Calculated properties

Al2SbAs in P-4m2, electrons
functional: HSE06+SOC
S at carrier concentration 1e+18 cm⁻³ and T = 300 K: -288 μV/K
S at carrier concentration 1e+19 cm⁻³ and T = 300 K: -120 μV/K
S at carrier concentration 1e+20 cm⁻³ and T = 300 K: -54 μV/K

wurtz-stannite Ag$_2$CdSnS$_4$, conduction-band electrons
functional: HSE06+SOC
max. power factor/τ (T = 300 K): 1.6 ×10¹⁰ W/(m K² s)
max. power factor/τ (T = 600 K): 4.5 ×10¹⁰ W/(m K² s)
max. power factor/τ (T = 900 K): 8.0 ×10¹⁰ W/(m K² s)

tetragonal Cu$_6$TaVS$_8$ in P$\bar{4}$m2
functional: r2SCAN meta-GGA
mean vibrational wavenumber of the Cu sublattice: 135 cm^-1
mean vibrational wavenumber of the Ta sublattice: 165 cm^-1
mean vibrational wavenumber of the V sublattice: 323 cm^-1
mean vibrational wavenumber of the S sublattice: 279 cm^-1

FeB-type hafnium monosilicide in Pnma, calculated at 300 K
functional: r2SCAN meta-GGA
50% thermal conductivity accumulation frequency: 87 cm^-1
90% thermal conductivity accumulation frequency: 128 cm^-1

MnTiGeO6 in No. 102
functional: r2SCAN+U
remark: without LO-TO splitting
highest optical phonon frequency at Γ: 818 cm^-1

sodalite-type Ca$_4$Al$_6$O$_{12}$Te
functional: r2SCAN meta-GGA
remark: without LO-TO splitting
highest optical phonon frequency at Γ: 914 cm^-1

orthorhombic YMoB$_4$ in Pbam, p-type transport
functional: r2SCAN+SOC
remark: The undoped crystal's own electrons and holes change the coefficient by 10 μV/K or more up to 10¹⁸ per cm³ at 300 K, up to 10¹⁹ at 600 K and up to 10²⁰ at 900 K, and the second set's often at heavier doping and lower temperature too. Those values, of which some even have their sign reversed, hang on the gap, and on giving electrons and holes the same relaxation time. r2SCAN usually makes a gap too narrow. HSE06 gives these bands a gap of 0.54 eV
S at carrier concentration 1e+18 cm⁻³ and T = 600 K: 31 μV/K
S at carrier concentration 1e+19 cm⁻³ and T = 600 K: 192 μV/K
S at carrier concentration 1e+20 cm⁻³ and T = 600 K: 234 μV/K
S at carrier concentration 1e+21 cm⁻³ and T = 600 K: 77 μV/K

Bi2(CO3)3 in I213
functional: r2SCAN meta-GGA
Raman shift of the strongest line: 69 cm^-1
percentage contribution of the strongest mode to the total integrated Raman intensity: 36
Raman efficiency (strongest line): 290 ×10⁻⁹ per cm per sr
total Raman efficiency S$_{tot}$: 790 ×10⁻⁹ per cm per sr
⟨ε$_∞$⟩: 3.36

monoclinic CoMn$_2$Ti$_2$S$_8$ in C2/m, calculated at 300 K
functional: r2SCAN meta-GGA
cubic anharmonicity of the forces at classical thermal amplitudes as a percentage of the harmonic term: 19
100 × τ$_{4ph}$⁻¹/τ$_{total}$⁻¹ for heat-carrying modes: 6
tunnelling contribution as a percentage of thermal conductivity: 13

hexagonal Cs$_2$NaAu$_3$(CN)$_6$ in P6$_3$/mmc
functional: r2SCAN meta-GGA
vibrational free energy at 50 K: 79 meV/atom
vibrational free energy at 100 K: 73 meV/atom
vibrational free energy at 200 K: 52 meV/atom
vibrational free energy at 298 K: 23 meV/atom
vibrational free energy at 600 K: -104 meV/atom
vibrational free energy at 1000 K: -324 meV/atom

AgFeF5 in C2/c, at 300 K
functional: r2SCAN+U
lattice contribution to the thermal conductivity parallel to a: 2.3 W/m-K
phonon thermal conductivity along b: 2.5 W/m-K
lattice thermal conductivity κ$_l$ in the c direction: 2.2 W/m-K

cubic magnesium sulphide (MgS) in F$\bar{4}$3m, p-type transport
functional: HSE06+SOC
S at carrier concentration 1e+18 cm⁻³ and T = 900 K: 849 μV/K
S at carrier concentration 1e+19 cm⁻³ and T = 900 K: 651 μV/K
S at carrier concentration 1e+20 cm⁻³ and T = 900 K: 453 μV/K
S at carrier concentration 1e+21 cm⁻³ and T = 900 K: 260 μV/K

tetragonal Hg$_2$CdZnS$_4$ in I$\bar{4}$2m, conduction-band electrons
functional: HSE06+SOC
S at carrier concentration 1e+18 cm⁻³ and T = 300 K: -236 μV/K
S at carrier concentration 1e+19 cm⁻³ and T = 300 K: -84 μV/K
S at carrier concentration 1e+20 cm⁻³ and T = 300 K: -23 μV/K

orthorhombic Co$_2$Mn$_3$O$_8$ in Pmn2$_1$
functional: r2SCAN+U
mean vibrational wavenumber of the Co sublattice: 212 cm^-1
mean vibrational wavenumber of the Mn sublattice: 345 cm^-1
mean vibrational wavenumber of the O sublattice: 485 cm^-1

ZnC4N2H4I2 in P21/m
functional: r2SCAN+SOC
intrinsic carrier density at 900 K: 1.4e+16 cm^-3

monoclinic Ba$_2$Ga$_2$SiO$_7$ in P2$_1$
functional: r2SCAN meta-GGA
ε(0): 9

monoclinic SrAl$_2$TeO$_6$ in C2/c, calculated at 300 K
functional: r2SCAN meta-GGA
cubic anharmonicity of the forces at classical thermal amplitudes as a percentage of the harmonic term: 15
100 × τ$_{4ph}$⁻¹/τ$_{total}$⁻¹ for heat-carrying modes: 5
tunnelling contribution as a percentage of thermal conductivity: 7

M'-holmium tantalate
functional: r2SCAN meta-GGA
constant-volume specific heat (Cv, 298 K): 0.276 J/g·K

monoclinic Ca$_2$PtAlO$_6$ in P2$_1$/c, calculated at 600 K
functional: r2SCAN meta-GGA
remark: metallic, and in good metals electrons carry most of the heat; the lattice part leaves out scattering by electrons, so may be too high
lattice thermal conductivity (k$_L$): 4.0 W/m-K
lattice thermal conductivity without isotope scattering: 4.0 W/m-K
lattice thermal conductivity at a grain size of 100 nm: 3.1 W/m-K
lattice contribution to the thermal diffusivity: 1.1 mm²/s
C$_V$/V: 3.56 MJ/(m³ K)
heat-capacity-weighted anharmonic phonon linewidth as a percentage of frequency: 3.5

hexagonal Zr$_5$Ga$_3$O in P6$_3$/mcm
functional: r2SCAN meta-GGA
critical temperature for superconductivity with Coulomb parameter μ* = 0.10: 7.3 K
critical temperature for superconductivity with Coulomb parameter μ* = 0.16: 4.4 K

monoclinic gadolinium tungstate, calculated at 600 K
functional: r2SCAN meta-GGA
lattice contribution to the thermal conductivity parallel to a: 1.3 W/m-K
phonon thermal conductivity along b: 1.3 W/m-K
lattice thermal conductivity κ$_l$ in the c direction: 1.2 W/m-K

B19 WIr
functional: PBEsol+SOC
resistivity ρ$_a$ at T = 300 K: 14 uOhm cm
b-axis resistivity at 300 K: 12 uOhm cm
resistivity ρ$_c$ at T = 300 K: 13 uOhm cm

Gd2S3-type yttria, calculated at 300 K
functional: r2SCAN meta-GGA
median v$_g$ of heat-carrying phonons along the κ$_{max}$ direction: 2.7 km s⁻¹
median lifetime of phonons carrying heat along the best-conducting direction: 1.5 ps

cubic Ba$_2$ZnTeO$_6$ in Fm$\bar{3}$m
functional: r2SCAN meta-GGA
energy above the convex hull: 0.0 meV/atom
cohesive energy: 4.69 eV per atom
density: 6.92 g/cm^3
energy of formation including the spin-orbit interaction: -2.201 eV per atom

monoclinic Na$_5$AgGe$_2$S$_7$ in C2/c
functional: r2SCAN meta-GGA
mean vibrational wavenumber of the Na sublattice: 138 cm^-1
mean vibrational wavenumber of the Ag sublattice: 59 cm^-1
mean vibrational wavenumber of the Ge sublattice: 211 cm^-1
mean vibrational wavenumber of the S sublattice: 222 cm^-1

monoclinic GeAsSe in C2/m, calculated at 300 K
functional: r2SCAN+rVV10
lattice thermal conductivity (k$_L$): 7.6 W/m-K
lattice thermal conductivity without isotope scattering: 8.0 W/m-K
lattice thermal conductivity at a grain size of 100 nm: 5.3 W/m-K
lattice contribution to the thermal diffusivity: 4.9 mm²/s
C$_V$/V: 1.56 MJ/(m³ K)
heat-capacity-weighted anharmonic phonon linewidth as a percentage of frequency: 0.76

orthorhombic BaCoOS in Cmcm, calculated at 300 K
functional: r2SCAN meta-GGA
lattice contribution to the thermal conductivity parallel to a: 3.5 W/m-K
phonon thermal conductivity along b: 2.9 W/m-K
lattice thermal conductivity κ$_l$ in the c direction: 4.3 W/m-K

tetragonal magnesium boron nitride (Mg$_3$BN$_3$) in P4/mmm
functional: r2SCAN meta-GGA
remark: By 300 K the gap moves by over half of itself, which is too much for a theory of second order
⟨ε$_∞$⟩: 4.70
mean static relative permittivity ε$_s$: 13.4
mean energy ⟨ħω⟩ of the polar phonon modes: 67 meV
mean phonon frequency: 58 meV

HfGeTe4 in Cmc21
functional: r2SCAN+SOC
remark: The undoped crystal's own electrons and holes change the coefficient by 10 μV/K or more up to 10¹⁸ per cm³ at 600 K and up to 10¹⁹ at 900 K, and the second set's often at heavier doping and lower temperature too. Those values hang on the gap, and on giving electrons and holes the same relaxation time. r2SCAN usually makes a gap too narrow. HSE06 gives these bands a gap of 0.64 eV
Seebeck coefficient along a at zero doping and T = 300 K: -212 μV/K
Seebeck coefficient along a at zero doping and T = 600 K: -147 μV/K
Seebeck coefficient along a at zero doping and T = 900 K: -61 μV/K
intrinsic Seebeck coefficient along the b axis at 300 K: -54 μV/K
intrinsic Seebeck coefficient along the b axis at 600 K: -3 μV/K
intrinsic Seebeck coefficient along the b axis at 900 K: 13 μV/K

orthorhombic BaSr$_3$Sn$_2$ in Pmc2$_1$
functional: r2SCAN meta-GGA
ω$_{LO}$,max: 144 cm^-1

YInSeS in P-6m2, holes
functional: HSE06+SOC
max. power factor/τ (T = 300 K): 2.5 ×10¹⁰ W/(m K² s)
max. power factor/τ (T = 600 K): 6.4 ×10¹⁰ W/(m K² s)
max. power factor/τ (T = 900 K): 10 ×10¹⁰ W/(m K² s)

monoclinic K$_2$Cd$_2$OSe$_2$ in C2/m, calculated at 300 K
functional: r2SCAN+rVV10
median mean free path of heat carriers: 21 nm
median group velocity of heat-carrying phonons: 1.6 km s⁻¹
median τ$_{ph}$ (heat carriers): 9.9 ps